{"formula": "Ca4MgO5", "sg": "C2/m", "xc": "r2SCAN meta-GGA", "density [g/cm³]": 3.40, "cohesive energy [eV/atom]": 5.53}
{"formula": "Nb5Si3B", "sg": "#193", "xc": "r2SCAN meta-GGA", "density [g/cm³]": 6.99, "energy above competing phases [meV/atom]": -16, "cohesive energy [eV/atom]": 6.57, "states at Fermi level [per eV per atom]": 0.46}
{"formula": "Cu6W5Ti3", "sg": "#123", "xc": "DFT (PBE)", "density [g/cm³]": 11.71, "energy above competing phases [meV/atom]": 47, "cohesive energy [eV/atom]": 5.67, "states at Fermi level [per eV per atom]": 0.67}
{"formula": "Mo2AlCsO8", "sg": "#164", "xc": "r2SCAN+U", "density [g/cm³]": 3.66, "energy above competing phases [meV/atom]": -20}